{"compound": "CuGa2O4", "space_group": "I41/amd", "method": "r2SCAN meta-GGA", "V/N [Å³/atom]": 10.2}
{"compound": "MgTiNiPt", "space_group": "F-43m", "method": "r2SCAN meta-GGA", "formation energy from the elements [eV atom⁻¹]": -0.64}
{"compound": "Li4AgNp3Se8", "space_group": "R-3m", "method": "r2SCAN meta-GGA", "V/N [Å³/atom]": 23.4}
{"compound": "TiTa2VC4", "space_group": "P2/m", "method": "r2SCAN meta-GGA", "V/N [Å³/atom]": 10.4}
{"compound": "Rb2PaBr4Cl2", "space_group": "C2/m", "method": "r2SCAN+rVV10", "V/N [Å³/atom]": 33.8}
{"compound": "LuIr2", "space_group": "Fd-3m", "method": "r2SCAN meta-GGA", "average volume of lutetium atoms by Bader partitioning [Å^3]": 13.5, "average volume of iridium atoms by Bader partitioning [Å^3]": 19.2}
{"compound": "SrCrF4", "space_group": "I4/mcm", "method": "r2SCAN+U", "strontium electric field gradient (V_zz) [×10²¹ V/m²]": 2.95, "EFG asymmetry parameter η at the Sr site": 0.00, "absolute value of the nuclear quadrupole coupling constant of strontium [MHz]": 21.8, "maximum strontium nuclear quadrupole resonance (NQR) frequency [MHz]": 3.63, "chromium electric field gradient (V_zz) [×10²¹ V/m²]": 0.90, "EFG asymmetry parameter η at the Cr site": 0.69}
{"compound": "Ta3W3Mo2", "space_group": "Immm", "method": "r2SCAN meta-GGA", "average QTAIM charge of Ta [e]": 0.69, "average QTAIM charge of W [e]": -0.62, "average QTAIM charge of Mo [e]": -0.11}
{"compound": "MgGaVO4", "space_group": "P4_122", "method": "r2SCAN+U", "n(O 2p) per atom summed over filled states": 5.1, "occupied O 2p band centre relative to the VBM [eV]": -4.16}
{"compound": "Ba2In3Ga4Sn", "space_group": "P-4m2", "method": "r2SCAN meta-GGA", "nearest-neighbour bond length d(In–Ga) [Å]": 2.71, "nearest-neighbour bond length d(Ga–Sn) [Å]": 2.85, "nearest-neighbour bond length d(Ba–Ga) [Å]": 3.65}
{"compound": "V3SnC2", "space_group": "P6_3/mmc", "method": "r2SCAN meta-GGA", "magnetic moment [μB/atom]": 0.00}
{"compound": "YNb6Sn6", "space_group": "P6/mmm", "method": "r2SCAN meta-GGA", "partial DOS of Y 4d states at E_F per eV and Y atom": 0.11, "partial DOS of Nb 4d states at E_F per eV and Nb atom": 0.27, "partial DOS of Sn 5s states at E_F per eV and Sn atom": 0.009, "partial DOS of Sn 5p states at E_F per eV and Sn atom": 0.064}
{"compound": "SmIrIn2", "space_group": "Cmcm", "method": "r2SCAN meta-GGA", "average QTAIM charge of Sm [e]": 1.53, "average QTAIM charge of Ir [e]": -1.66, "average QTAIM charge of In [e]": 0.07}
{"compound": "KNa2RhH6", "space_group": "P-3m1", "method": "r2SCAN meta-GGA", "nearest-neighbour bond length d(Rh–H) [Å]": 1.66, "nearest-neighbour bond length d(Na–H) [Å]": 2.27, "nearest-neighbour bond length d(K–H) [Å]": 2.67}
{"compound": "LaFeIrGe2", "space_group": "I-4m2", "method": "r2SCAN meta-GGA", "highest spin moment in any atom-centred sphere [μB]": 2.90}
{"compound": "SrGeRuO5", "space_group": "C2/c", "method": "HSE06 hybrid DFT", "theoretical minimum direct band gap [eV]": 2.00}